* alpha-Fe: r2SCAN meta-GGA normalized volume derivative of the magnetic moment, (V/M)(dM/dV) 0.46, bulk modulus 184 GPa; vs experiment: bulk modulus 168 GPa (293 K)
* orthorhombic Mn3NiPd4 (No. 69): r2SCAN meta-GGA normalized volume derivative of the magnetic moment, (V/M)(dM/dV) 0.46, bulk modulus 148 GPa
* LaCoAl3 (Pnma): r2SCAN meta-GGA normalized volume derivative of the magnetic moment, (V/M)(dM/dV) 7.71, bulk modulus 68.6 GPa
* Ti5FeCo4 (P4/mmm): r2SCAN meta-GGA normalized volume derivative of the magnetic moment, (V/M)(dM/dV) 2.65, bulk modulus 153 GPa
* La2CuPdO6 (R-3): r2SCAN meta-GGA normalized volume derivative of the magnetic moment, (V/M)(dM/dV) 0.28, bulk modulus 174 GPa
* monoclinic MnS3V (No. 11): r2SCAN meta-GGA normalized volume derivative of the magnetic moment, (V/M)(dM/dV) 0.41, bulk modulus 62.5 GPa
* hexagonal Co2Ga3Zr (No. 191): r2SCAN meta-GGA normalized volume derivative of the magnetic moment, (V/M)(dM/dV) 6.42, bulk modulus 149 GPa
* cubic Cu6FeS8Sn (No. 216): r2SCAN meta-GGA normalized volume derivative of the magnetic moment, (V/M)(dM/dV) 1.09, bulk modulus 82.6 GPa
* La5Mg4Ag (P4/mmm): r2SCAN meta-GGA normalized volume derivative of the magnetic moment, (V/M)(dM/dV) 3.61, bulk modulus 37.2 GPa
* LaSc2Fe9 (R-3m): r2SCAN meta-GGA normalized volume derivative of the magnetic moment, (V/M)(dM/dV) 0.73, bulk modulus 115 GPa
* Ta5VC6 (C2/m): r2SCAN meta-GGA normalized volume derivative of the magnetic moment, (V/M)(dM/dV) 3.73, bulk modulus 314 GPa
* MnTiF6·6H2O (R-3): r²SCAN+U+rVV10 normalized volume derivative of the magnetic moment, (V/M)(dM/dV) 0.00, bulk modulus 7.8 GPa
* tetragonal Al5HfMn2 (No. 139): r2SCAN meta-GGA normalized volume derivative of the magnetic moment, (V/M)(dM/dV) 1.45, bulk modulus 104 GPa
* La5Cu6 (Cmmm): r2SCAN meta-GGA normalized volume derivative of the magnetic moment, (V/M)(dM/dV) 1.18, bulk modulus 49.3 GPa
* V3GaN (Cmcm): r2SCAN meta-GGA normalized volume derivative of the magnetic moment, (V/M)(dM/dV) 15.8, bulk modulus 153 GPa
* YCo2GaC (Cmcm): r2SCAN meta-GGA normalized volume derivative of the magnetic moment, (V/M)(dM/dV) 7.44, bulk modulus 140 GPa